DFT results

Task: estimate the GFN1-xTB (tight binding) result for B₂₅In₂P₂₇ (#44) (dopants on nearby sites).
Answer: defect pairing energy (negative when pairing is favourable) -0.406 eV

Q: What does SevenNet-0 (machine-learned potential) give for As₈P₃SbTa₆ (#1) (dopants on nearby sites)?
A: The defect pairing energy (negative when pairing is favourable) is 0.095 eV.

Task: estimate the r²SCAN result for Zr13V2Ni12Al3 (P1) (close pair) (remark: doubtful: it includes the strain energy of another functional's geometry).
Answer: defect pairing energy (negative when pairing is favourable) 0.412 eV

Task: estimate the PET-MAD-S 1.6 (machine-learned potential) result for Ag₁₀CuPd₇ (#8) (dopant pair: middle).
Answer: defect pairing energy (negative when pairing is favourable) 0.050 eV

Q: What does GFN1-xTB (tight binding) give for As₂In₆P₅Zn (#5) (two solute atoms far from each other)?
A: The defect pairing energy (negative when pairing is favourable) is 0.361 eV.

Task: estimate the PBEsol+D3 result for AsBi₃O₃S₅Sb₃ (#8) (dopants on nearby sites) (remark: doubtful: it includes the strain energy of another functional's geometry).
Answer: defect pairing energy (negative when pairing is favourable) 0.059 eV

Task: estimate the BEEF-vdW result for Bi₆GeO₃S₅ (#8) (two solute atoms far from each other) (remark: doubtful: it includes the strain energy of another functional's geometry).
Answer: defect pairing energy (negative when pairing is favourable) -0.850 eV

Task: estimate the HSE06 result for C₄N₆Nb₂SnZr₇ (#8) (two solute atoms far from each other) (remark: doubtful: it includes the strain energy of another functional's geometry).
Answer: defect pairing energy (negative when pairing is favourable) 0.018 eV

Task: estimate the PET-OMAD-S (machine-learned potential) result for Mo₂Si₁₆W₉ (#5) (dopant pair: middle).
Answer: defect pairing energy (negative when pairing is favourable) -0.592 eV

Task: estimate the rev-vdW-DF2 result for Al₄C₄PbV₇ (#187) (dopant pair: middle) (remark: doubtful: it includes the strain energy of another functional's geometry).
Answer: defect pairing energy (negative when pairing is favourable) 0.033 eV

Q: What does PET-OMat-S (machine-learned potential) give for Ni₅PtW₂ (#69) (dopants on nearby sites)?
A: The defect pairing energy (negative when pairing is favourable) is 0.257 eV.

Q: What does r²SCAN give for As₉BiIn₈ (#8) (dopant pair: middle)?
A: The defect pairing energy (negative when pairing is favourable) is -0.059 eV.